First-principles data

Formula  Symmetry  Method  Result
orthorhombic ZnInSnS4  #74  r2SCAN  product of resistivity and electron mean free path along the least favourable axis 44.2 ×10⁻¹⁶ Ω m²
orthorhombic Sr2AlSnSe5  #36  r2SCAN+rVV10  product of resistivity and electron mean free path along the least favourable axis 86.5 ×10⁻¹⁶ Ω m²
tetragonal La8RuIr5  #82  r2SCAN  product of resistivity and electron mean free path along the least favourable axis 40.9 ×10⁻¹⁶ Ω m²
orthorhombic Y2Ir2Al  #71  r2SCAN  product of resistivity and electron mean free path along the least favourable axis 34.7 ×10⁻¹⁶ Ω m²
orthorhombic Mg3Rh3In2  #47  r2SCAN  product of resistivity and electron mean free path along the least favourable axis 24.1 ×10⁻¹⁶ Ω m²
orthorhombic Ba2Ag3Al5  #72  r2SCAN  product of resistivity and electron mean free path along the least favourable axis 30.9 ×10⁻¹⁶ Ω m²
monoclinic CaCu2In2  #12  r2SCAN  product of resistivity and electron mean free path along the least favourable axis 13.8 ×10⁻¹⁶ Ω m²
IrZn2  Pnma  r2SCAN  product of resistivity and electron mean free path along the least favourable axis 22.5 ×10⁻¹⁶ Ω m²
tetragonal Sr5Au2In  #140  r2SCAN  product of resistivity and electron mean free path along the least favourable axis 43.7 ×10⁻¹⁶ Ω m²
orthorhombic TiTaNi  #69  r2SCAN  product of resistivity and electron mean free path along the least favourable axis 12.8 ×10⁻¹⁶ Ω m²; transport spin polarization Pt 2 %
LaIrIn  C2/m  r2SCAN  product of resistivity and electron mean free path along the least favourable axis 38.9 ×10⁻¹⁶ Ω m²
tetragonal Ag2Sn2Bi  #127  r2SCAN  product of resistivity and electron mean free path along the least favourable axis 13.8 ×10⁻¹⁶ Ω m²
monoclinic Ag2Pd2RhO6  #12  r2SCAN  product of resistivity and electron mean free path along the least favourable axis 86.4 ×10⁻¹⁶ Ω m²
tetragonal TiPt3Zn2  #123  r2SCAN  product of resistivity and electron mean free path along the least favourable axis 15.8 ×10⁻¹⁶ Ω m²
monoclinic Y3Te2Se2  #12  r2SCAN+rVV10  product of resistivity and electron mean free path along the least favourable axis 43.9 ×10⁻¹⁶ Ω m²
orthorhombic IrGaGe2  #63  r2SCAN  product of resistivity and electron mean free path along the least favourable axis 72.1 ×10⁻¹⁶ Ω m²
orthorhombic Mo3PtB3  #63  r2SCAN  product of resistivity and electron mean free path along the least favourable axis 18.0 ×10⁻¹⁶ Ω m²
tetragonal Ba8PdBi5  #82  r2SCAN+rVV10  product of resistivity and electron mean free path along the least favourable axis 62.7 ×10⁻¹⁶ Ω m²
LiLaPdGe2  I-4m2  r2SCAN  product of resistivity and electron mean free path along the least favourable axis 17.6 ×10⁻¹⁶ Ω m²
orthorhombic CuTiS3  #62  r2SCAN  product of resistivity and electron mean free path along the least favourable axis 65.8 ×10⁻¹⁶ Ω m²
hexagonal Ti4AlAsN2  #187  r2SCAN  product of resistivity and electron mean free path along the least favourable axis 25.6 ×10⁻¹⁶ Ω m²
tetragonal YRh4In6  #121  r2SCAN  product of resistivity and electron mean free path along the least favourable axis 32.4 ×10⁻¹⁶ Ω m²
Ba3Ir4Sn16  I4/mmm  r2SCAN  product of resistivity and electron mean free path along the least favourable axis 31.3 ×10⁻¹⁶ Ω m²
hexagonal Hf3Au2In3  #189  r2SCAN  product of resistivity and electron mean free path along the least favourable axis 30.9 ×10⁻¹⁶ Ω m²
tetragonal BaAu2  #141  r2SCAN  product of resistivity and electron mean free path along the least favourable axis 42.6 ×10⁻¹⁶ Ω m²
Ca2ZnGe3  P63/mmc  r2SCAN  product of resistivity and electron mean free path along the least favourable axis 175 ×10⁻¹⁶ Ω m²
tetragonal Ti4WZn3  #123  r2SCAN  product of resistivity and electron mean free path along the least favourable axis 32.7 ×10⁻¹⁶ Ω m²
orthorhombic Mg2ZrIr3  #65  r2SCAN  product of resistivity and electron mean free path along the least favourable axis 14.9 ×10⁻¹⁶ Ω m²
tetragonal CaIn2Bi2  #139  r2SCAN+rVV10  product of resistivity and electron mean free path along the least favourable axis 21.2 ×10⁻¹⁶ Ω m²
trigonal Y2Rh12Si7  #147  r2SCAN  product of resistivity and electron mean free path along the least favourable axis 36.5 ×10⁻¹⁶ Ω m²
Y2C2Te  C2/c  r2SCAN  product of resistivity and electron mean free path along the least favourable axis 140 ×10⁻¹⁶ Ω m²
Cr2GeC MAX phase  -  r2SCAN  product of resistivity and electron mean free path along the least favourable axis 20.9 ×10⁻¹⁶ Ω m²